Simulation summary

polar Pca2₁ phase of Hf<sub>0.5</sub>Zr<sub>0.5</sub>O<sub>2</sub> with 6.25 cat.% Dy and compensating vacancies on 1.56% of O sites, stress-free, one quasi-random Hf15Zr15Dy2O63 cell, uniform polarization reversal through the tetragonal structure by r2SCAN+rVV10 (remark: this method missed its lab check; real films switch at far lower fields) -> theoretical intrinsic coercivity from the steepest slope of the polarization-reversal path, forward 10.7 MV/cm, intrinsic coercive field for backward switching, from the steepest slope of the energy path 8.3 MV/cm
substoichiometric polar Pca2_1 HfO<sub>2</sub> with uncompensated oxygen vacancies occupying 6.25% of the O sublattice, stress-free, Hf32O60 cell, uniform polarization reversal through the tetragonal structure by DFT-PBEsol (remark: the same calculation in r2SCAN+rVV10 missed its lab check; real films switch at far lower fields) -> theoretical intrinsic coercivity from the steepest slope of the polarization-reversal path, forward 17.2 MV/cm, intrinsic coercive field for backward switching, from the steepest slope of the energy path 17.2 MV/cm
Pca2₁ HfO<sub>2</sub>:N (3.12% anion-site substitution, 1.56% of O sites vacant for charge compensation), stress-free, Hf32O61N2 cell, uniform polarization reversal through the tetragonal structure by DFT-PBEsol (remark: the same calculation in r2SCAN+rVV10 missed its lab check; real films switch at far lower fields) -> theoretical intrinsic coercivity from the steepest slope of the polarization-reversal path, forward 17.3 MV/cm, intrinsic coercive field for backward switching, from the steepest slope of the energy path 13.4 MV/cm
12.5% Ce-substituted polar orthorhombic ZrO<sub>2</sub> (Pca21) with layer-by-layer dopant filling of adjacent cation planes normal to a, stress-free, Zr28Ce4O64 cell, uniform polarization reversal with oxygen crossing the cation planes, through Pbcm by DFT (LDA) (remark: the same calculation in r2SCAN+rVV10 missed its lab check; real films switch at far lower fields) -> theoretical intrinsic coercivity from the steepest slope of the polarization-reversal path, forward 13.1 MV/cm, intrinsic coercive field for backward switching, from the steepest slope of the energy path 13.1 MV/cm
wurtzite ZnO with Sr on 8.33% of the cation sites, stress-free, one quasi-random Zn44Sr4O48 cell, uniform polarization reversal through the layered hexagonal structure by DFT (LDA) (remark: the same calculation in r2SCAN+rVV10 missed its lab check; real films switch at far lower fields) -> theoretical intrinsic coercivity from the steepest slope of the polarization-reversal path, forward 20.0 MV/cm, intrinsic coercive field for backward switching, from the steepest slope of the energy path 20.6 MV/cm
polar Pca2₁ phase of Hf<sub>0.5</sub>Zr<sub>0.5</sub>O<sub>2</sub> with 3.12 cat.% Ca and compensating vacancies on 1.56% of O sites, (111) film at -2% biaxial strain, one quasi-random Zr16Hf15CaO63 cell, uniform polarization reversal with the polar and spacer layers swapping roles by DFT (r2SCAN) (remark: the same calculation in r2SCAN+rVV10 missed its lab check; real films switch at far lower fields) -> theoretical intrinsic coercivity from the steepest slope of the polarization-reversal path, forward 8.0 MV/cm, intrinsic coercive field for backward switching, from the steepest slope of the energy path 5.2 MV/cm
polar orthorhombic (Pca21) ZrO2 with Ti on 6.25% of the cation sites, (001) film at -1% biaxial strain, one quasi-random Zr30Ti2O64 cell, uniform polarization reversal with the polar and spacer layers swapping roles by r2SCAN+rVV10 (remark: this method missed its lab check; real films switch at far lower fields) -> theoretical intrinsic coercivity from the steepest slope of the polarization-reversal path, forward 10.6 MV/cm, intrinsic coercive field for backward switching, from the steepest slope of the energy path 10.4 MV/cm